Computed values

r²SCAN+U run on cubic copper oxyselenite finished: formation energy = -0.86 eV/atom
r²SCAN+D4 run on ThZr₃S₈ (space group P3̄m1, #164) finished: mean atomic volume = 24.9 Å³ per atom